CaNi2Si2 [I4/mmm, no. 139]
functional: DFT (r2SCAN)
magnetization M: 0.00 μB per atom

lithium tellurate (Li2TeO4) [P2/c, no. 13]
functional: DFT (r2SCAN)
ρ_calc: 4.53 g cm⁻³
cohesive energy: 4.07 eV/atom
experimental value: Li2TeO4 (tetragonal, distorted inverse spinel, P4122): density = 4.48 g/cm³ (measured density)

GeHMe(NMe2)2, 100 °C
functional: PySCF (B3LYP, small basis)
energy at the saddle point on the oxide surface: 0.18 eV
surface reaction energy on oxide: -0.56 eV
log₁₀(selectivity for oxide): 10.4
log10 of the fractional coverage of the slower surface: -9.96

TlPb2Cl7 [C2/m, no. 12]
functional: r2SCAN+rVV10
mean atomic volume: 27.1 Å3/atom

Zr3Co2RuSb3 [P3m1]
functional: DFT (r2SCAN)
ρ_calc: 8.15 g cm⁻³
cohesive energy: 5.21 eV/atom
electronic density of states at the Fermi level N(E_F): 0.652 per eV per atom

GaHf2N3 [P21/m]
functional: DFT (r2SCAN)
computed smallest direct band-gap energy E_g,dir: 0.64 eV

GaInAs2
functional: DFT (PBEsol)
excess energy over the binary phases: 20.0 meV atom⁻¹

Sb in Si(001) under H at Δμ = −0.2 eV
functional: our DFT code (r2SCAN)
surface free energy γ_s: 0.520 J/m2
critical Δμ for surface clearing: -1.06 eV
distance in chemical potential to a phase boundary: 0.032 eV
ΔE_seg: -1.34 eV

BeGaAlTe4 [I-4]
functional: r2SCAN+rVV10
formation energy: -0.46 eV/atom

TiCd [P4/nmm, no. 129]
functional: DFT (PBE)
magnetization M: 0.00 μB per atom

Ca3Sn4Se7 [R3, no. 146]
functional: r2SCAN+rVV10
magnetization M: 0.00 μB per atom

cubic (3C) C drift region of thickness 10 µm and dopant density 5 × 10^15 cm^-3
functional: VASP (PBE)
V_(BR): 1850 V
electron drift velocity at breakdown: 1.66 10⁷ cm/s
impact ionization (II) threshold for holes: 6.28 eV

HfNb7B8S8 [P3m1, no. 156]
functional: DFT (r2SCAN)
formation energy: -1.06 eV/atom

RbCu2Si [R-3m]
functional: r2SCAN+rVV10
magnetization M: 0.00 μB per atom

LaPtGe3 [I4mm, no. 107]
functional: DFT (r2SCAN)
ρ_calc: 9.02 g cm⁻³
formation energy with respect to competing phases: 11 meV atom⁻¹
cohesive energy: 5.05 eV/atom
electronic density of states at the Fermi level N(E_F): 0.25 per eV per atom

PdAuSb2 [P-3m1, no. 164]
functional: DFT (r2SCAN)
magnetization M: 0.00 μB per atom

B2 cobalt aluminide (110) surface
functional: RPBE
RPBE adsorption energy of Cl: -1.15 eV
adsorption energy of OH calculated with the RPBE functional: -0.39 eV
E_ads(Cl) − E_ads(OH) (RPBE): -0.76 eV

Cs2NaInCl6:Mo3+ (2 GPa)
functional: embedded-cluster CASCI(3,5) on r2SCAN orbitals
²E energy: 1.255 eV
Stokes shift ΔE_S(⁴T_2): 0.540 eV
luminescence energy: 1.255 eV

GaN: the GaN(10−10) surface with 1 Ga and 4 H added, structure c60c56
functional: DFT (r2SCAN)
net change in energy since the start: -2.52 eV

MgCoNiSi2 [P4/nmm, no. 129]
functional: DFT (PBEsol)
ρ_calc: 4.85 g cm⁻³
electronic density of states at the Fermi level N(E_F): 0.43 per eV per atom

TiSnO4 [I41md]
functional: DFT (r2SCAN)
magnetization M: 0.00 μB per atom

HfBePb [Cmcm, no. 63]
functional: r2SCAN+rVV10
mean atomic volume: 18.5 Å3/atom

Ni Σ5(100) twist with two B
functional: DFT (PBE)
interfacial separation energy: 4.12 J/m2
solute segregation energy: -1.52 eV per solute
embrittling potency ΔE_emb: -0.689 eV per solute
segregation energy of the most weakly bound solute: -1.30 eV

Cu2O, doped with 10^17.7 cm⁻³ Mg, grown at 625 °C with anion share 1 and 10^0 bar of hydrogen
functional: VASP (PBEsol)
remark: hydrogen from H2 or its compound with the anion, whichever gives it the lower chemical potential
log10 of the free hole concentration p in cm⁻³: 20.31